Calculated properties

Co4AgSe8 (I-4m2), neutral Ag-on-Co antisite, 26-atom cell | DFT (r2SCAN) | avg. 1NN radial relaxation around the defect (+ outward, − inward): 0.214 Å | max. displacement of host atoms: 0.262 Å
In3Al2P2As3 (Imm2), neutral As-on-Al antisite (next to 4 As), 30-atom cell | DFT (r2SCAN) | avg. 1NN radial relaxation around the defect (+ outward, − inward): 0.140 Å | max. displacement of host atoms: 0.153 Å
BeZn$_6$S$_4$Te$_3$ (#8), neutral zinc vacancy (site 2 of 6), 28-site supercell | DFT (r2SCAN) | avg. 1NN radial relaxation around the defect (+ outward, − inward): -0.126 Å | max. displacement of host atoms: 0.242 Å
Cd$_7$STe$_6$ (#160), neutral tellurium vacancy (site 5 of 6), 42-site supercell | DFT (r2SCAN) | avg. 1NN radial relaxation around the defect (+ outward, − inward): -0.109 Å | max. displacement of host atoms: 1.321 Å
Mo$_2$Ru$_3$Si$_3$Ge$_2$ (#10), neutral germanium vacancy, 30-site supercell | DFT (r2SCAN) | avg. 1NN radial relaxation around the defect (+ outward, − inward): -0.036 Å | max. displacement of host atoms: 0.243 Å
GaAl5As2Sb4 (P3m1), neutral Ga vacancy, 48-atom cell | DFT (r2SCAN) | avg. 1NN radial relaxation around the defect (+ outward, − inward): -0.244 Å | max. displacement of host atoms: 0.259 Å
intermetallic Zr$_4$MoIn$_3$ (#123), neutral zirconium antisite on the molybdenum site, 32-site supercell | DFT (r2SCAN) | avg. 1NN radial relaxation around the defect (+ outward, − inward): 0.111 Å | max. displacement of host atoms: 0.141 Å
ordered Ga$_{0.5}$Al$_{0.5}$Sb (#115), neutral antimony vacancy (next to 4 Ga), 48-site supercell | DFT (r2SCAN) | avg. 1NN radial relaxation around the defect (+ outward, − inward): -0.180 Å | max. displacement of host atoms: 0.216 Å